Simulation summary

Within rev-vdW-DF2, CCCCC(ads) → CCC(ads) + C2(ads) on mixed-terminated (Al/Ir) IrAl(110) is found to have a C–C separation in the transition state of the bond undergoing scission of 2.02 Å, a rigid-slab imaginary frequency at the first-order saddle point, given as a positive number of 475 cm⁻¹, a Bader charge on the adsorbate in the transition state (net) of -2.18 e and a zero-point energy contribution to the forward activation barrier of -0.03 eV.
the reaction C2H6* → 2 CH3* on Si-terminated C54-TiSi2(111) was studied in rev-vdW-DF2, where its C–C separation in the transition state of the bond undergoing scission equals 2.33 Å, its rigid-slab imaginary frequency at the first-order saddle point, given as a positive number equals 714 cm⁻¹, its Bader charge on the adsorbate in the transition state (net) equals -0.29 e and its zero-point energy contribution to the forward activation barrier equals -0.16 eV.
Within rev-vdW-DF2, CCHC(C)CHCCHC* → CHCCHC(C)CHC* + C* on Ru(10-11) is found to have a C–C separation in the transition state of the bond undergoing scission of 1.91 Å, a rigid-slab imaginary frequency at the first-order saddle point, given as a positive number of 274 cm⁻¹, a Bader charge on the adsorbate in the transition state (net) of -2.12 e and a zero-point energy contribution to the forward activation barrier of -0.05 eV.
Within rev-vdW-DF2, the reaction CH2CO* → CH2* + CO* on Si-terminated CoSi2(111) is found to have a C–C separation in the transition state of the bond undergoing scission of 2.45 Å, a rigid-slab imaginary frequency at the first-order saddle point, given as a positive number of 113 cm⁻¹, a Bader charge on the adsorbate in the transition state (net) of -1.45 e and a zero-point energy contribution to the forward activation barrier of -0.07 eV.
CH2C* → CH2* + C* on Ir(111) was studied in rev-vdW-DF2 (remark: further bonds break past the saddle), where its C–C separation in the transition state of the bond undergoing scission equals 1.89 Å, its rigid-slab imaginary frequency at the first-order saddle point, given as a positive number equals 434 cm⁻¹, its Bader charge on the adsorbate in the transition state (net) equals -0.50 e and its zero-point energy contribution to the forward activation barrier equals -0.09 eV.
CH3CH2C(C)(O)CHCHC* → CH3CH2C(O)CHCHC* + C* on Rh(211) was studied in rev-vdW-DF2, where its C–C separation in the transition state of the bond undergoing scission equals 2.08 Å, its rigid-slab imaginary frequency at the first-order saddle point, given as a positive number equals 403 cm⁻¹, its Bader charge on the adsorbate in the transition state (net) equals -1.08 e and its zero-point energy contribution to the forward activation barrier equals -0.08 eV.
Within rev-vdW-DF2, CH3CH(CH2)NCHCNC(CH2)CH2* → CH3CH(CH2)NCHCNCCH2* + CH2* on Ni-terminated δ-Ni2Si(100) (b < a < c) is found to have a C–C separation in the transition state of the bond undergoing scission of 2.13 Å, a rigid-slab imaginary frequency at the first-order saddle point, given as a positive number of 228 cm⁻¹, a Bader charge on the adsorbate in the transition state (net) of -2.52 e and a zero-point energy contribution to the forward activation barrier of -0.07 eV.
the reaction C2* → 2 C* on Si-terminated MnP-type RhSi(011) (axes b < a < c) was studied in rev-vdW-DF2 (remark: the surface itself rearranges), where its C–C separation in the transition state of the bond undergoing scission equals 1.83 Å, its rigid-slab imaginary frequency at the first-order saddle point, given as a positive number equals 208 cm⁻¹, its Bader charge on the adsorbate in the transition state (net) equals -2.27 e and its zero-point energy contribution to the forward activation barrier equals -0.08 eV.
the reaction CHCHCHCC* → C2H2* + CHCC* on Si-terminated NbSi2(10-12) was studied in rev-vdW-DF2 (remark: the barrier may be far too high, as the path may not begin at the reactant's lowest pose), where its C–C separation in the transition state of the bond undergoing scission equals 2.24 Å, its rigid-slab imaginary frequency at the first-order saddle point, given as a positive number equals 176 cm⁻¹, its Bader charge on the adsorbate in the transition state (net) equals -3.68 e and its zero-point energy contribution to the forward activation barrier equals -0.10 eV.
Within rev-vdW-DF2, the surface reaction CH2CH(O)CHCH_ads → CH2CHO_ads + C2H2_ads over Mo(110) (remark: the barrier may be too low, as DFT didn't follow the whole path) is found to have a C–C separation in the transition state of the bond undergoing scission of 2.04 Å, a rigid-slab imaginary frequency at the first-order saddle point, given as a positive number of 179 cm⁻¹, a Bader charge on the adsorbate in the transition state (net) of -1.95 e and a zero-point energy contribution to the forward activation barrier of -0.03 eV.
Within rev-vdW-DF2, the reaction ring-C6* → chain-C6* on Ru/Si-terminated CsCl-type RuSi(110) (chain-C6: a chain of bare carbon atoms, ring-C6: a ring of bare carbon atoms) is found to have a C–C separation in the transition state of the bond undergoing scission of 2.17 Å, a rigid-slab imaginary frequency at the first-order saddle point, given as a positive number of 462 cm⁻¹, a Bader charge on the adsorbate in the transition state (net) of -3.38 e and a zero-point energy contribution to the forward activation barrier of -0.08 eV.
the reaction CH2C* → CH2* + C* on Hf/N-terminated HfN(100) was studied in rev-vdW-DF2 (remark: the program warned about an electronic state; the barrier may be too low, as DFT didn't follow the whole path), where its C–C separation in the transition state of the bond undergoing scission equals 2.41 Å, its rigid-slab imaginary frequency at the first-order saddle point, given as a positive number equals 208 cm⁻¹, its Bader charge on the adsorbate in the transition state (net) equals -1.35 e and its zero-point energy contribution to the forward activation barrier equals -0.05 eV.
Within rev-vdW-DF2, the reaction chain-C6* → CCCC* + C2* on Si-terminated IrSi(011) (axes b < a < c) (chain-C6: a chain of bare carbon atoms) is found to have a C–C separation in the transition state of the bond undergoing scission of 2.20 Å, a rigid-slab imaginary frequency at the first-order saddle point, given as a positive number of 342 cm⁻¹, a Bader charge on the adsorbate in the transition state (net) of -2.68 e and a zero-point energy contribution to the forward activation barrier of -0.10 eV.
the decomposition of surface-bound CH3C(CH2)(CH3)N to surface-bound CH3C(CH3)N and CH2 on silicon-terminated TaSi2(10-12) was studied in rev-vdW-DF2 (remark: the barrier may be far too high, as the path may not begin at the reactant's lowest pose), where its C–C separation in the transition state of the bond undergoing scission equals 2.19 Å, its rigid-slab imaginary frequency at the first-order saddle point, given as a positive number equals 447 cm⁻¹, its Bader charge on the adsorbate in the transition state (net) equals -1.90 e and its zero-point energy contribution to the forward activation barrier equals -0.11 eV.
Within rev-vdW-DF2, the decomposition of surface-bound C2H2 to 2 surface-bound CH fragments on the W(110) facet is found to have a C–C separation in the transition state of the bond undergoing scission of 1.97 Å, a rigid-slab imaginary frequency at the first-order saddle point, given as a positive number of 466 cm⁻¹, a Bader charge on the adsorbate in the transition state (net) of -1.55 e and a zero-point energy contribution to the forward activation barrier of -0.08 eV.
the reaction iPr-dad* → 2 CH3CH(CH3)NCH* on Ni(111) (iPr-dad: 1,4-diisopropyl-1,4-diazabutadiene) was studied in rev-vdW-DF2, where its C–C separation in the transition state of the bond undergoing scission equals 1.88 Å, its rigid-slab imaginary frequency at the first-order saddle point, given as a positive number equals 410 cm⁻¹, its Bader charge on the adsorbate in the transition state (net) equals -0.70 e and its zero-point energy contribution to the forward activation barrier equals -0.05 eV.